First-principles data

We ran r2SCAN on diffusion of interstitial S in cubic yttrium sesquioxide (path: the lowest for long-range travel, charge +2) (remark: not checked against measurements) and found that its E_m(ΔV/V_0 = -1.5%, hydrostatic strain) is 1.250 eV, its E_m(ΔV/V_0 = +1.5%, hydrostatic strain) is 1.284 eV, its minimum hopping barrier among orientations at ε_biaxial = -2% in the (001) plane is 1.134 eV, its minimum hopping barrier among orientations at ε_biaxial = +2% in the (001) plane is 1.301 eV, its activation energy for migration in the most favorable orientation, uniaxially stressed along [110] to -1% strain is 1.267 eV and its activation energy for migration in the most favorable orientation, uniaxially stressed along [110] to +1% strain is 1.207 eV. When a surface N atom (bonded to 3 Al, and to Hf of the adsorbate; level with the adsorbate-free surface's top heavy atom) beside reacted Hf(NEtMe)4 (split into C9H24HfN3 (on Al and N) and C3H8N (on Al)) on bare AlN(10-10) (coverage 0.59 per nm²) is calculated with r2SCAN ΔSCF on r2SCAN+rVV10 geometries (remark: its lab check passed, but had no case like this; other products may be lower), the N 1s core-level binding energy (CLBE, from the surface's pre-adsorption vacuum level, aligned to one measured peak) is 400.94 eV, the N 1s chemical shift referenced to the substrate's own N 1s line is -0.17 eV, the N 1s core-level shift excluding final-state screening, relative to the same line of the substrate is -0.03 eV and the final-state contribution to the N 1s core-level shift relative to the substrate peak is -0.14 eV.